DFT results

HfZrS₃Se (C2/m), 2D sheet, 2L | HSEsol | electron affinity (EA): 5.15 eV